{"formula": "As₃In₄N", "sg": "Pmm2, No. 25", "xc": "r2SCAN", "volume [Å³/atom]": 24.7}
{"formula": "Se₃SiY₄", "sg": "I4/mmm, No. 139", "xc": "PET-OMat-S (machine-learned potential)", "volume [Å³/atom]": 24.3}
{"formula": "C₈H₆Te₂", "sg": "P2₁/c, No. 14", "case": "pressure: 2 GPa", "xc": "rVV10", "volume [Å³/atom]": 12.0}
{"formula": "Rb2CaMgBi2", "sg": "P-4m2", "xc": "PBEsol", "volume [Å³/atom]": 38.1}